Simulation summary

Crystal, Case, Functional, Remark, Result
P on the Si site at the Σ11 (113)[11̄0] symmetric tilt grain boundary in fluorite NiSi₂, "X_Si substitutional at the GB, distance to GB plane 3.1 Å, one X atom per 0.72 nm²", DFT-r2SCAN, not checked against measurements, "solute segregation energy, referenced to a substitutional site in bulk NiSi₂ (negative values favour segregation) -0.35 eV"
Cl substituting for Ni at the metastable form of the coincidence interface of Si-terminated NiSi2(111) with O-terminated α-quartz SiO2(0001), "areal solute density 1/0.88 nm⁻², commensurate 7:4 surface cells, θ = 19.1°, ε(SiO₂) = 2.4%, 2.4%", DFT-r2SCAN, "not checked against measurements; an idealized interface, with no sites tried inside the SiO2; the partner has distorted; the clean interface may be only metastable; a lower, rearranged form isn't counted; the solute relaxes over 1 Å off that site", "segregation energy at the most stable site, relative to a substitutional site in bulk NiSi₂ (negative = favorable segregation) -5.67 eV"
Cl substituting for Ni at the coincidence interface of Si-terminated NiSi2(111) with Ti-terminated TiN(111), "areal solute density 1/0.88 nm⁻², commensurate 7:12 surface cells, θ = 10.9°, ε(TiN) = -2.8%, -2.8%", RPBE, "not checked against measurements; an idealized interface, with no sites tried inside the TiN; the solute relaxes over 1 Å off that site", "segregation energy at the most stable site, relative to a substitutional site in bulk NiSi₂ (negative = favorable segregation) -2.78 eV"